BiCdCl6Rb (space group P312, No. 149); HSE06; energy of formation: -1.35 eV per atom
Fe2Ir4Pt3 (space group C2/m); MACE-MPA-0 (machine-learned potential) (remark: not the ground state); energy of formation: -0.03 eV per atom
Lu2SnTe (space group I-42d, No. 122); MACE-MPA-0 (machine-learned potential); energy of formation: -0.42 eV per atom
BaMgO2 (space group P4/nmm); r2SCAN; energy of formation: -2.83 eV per atom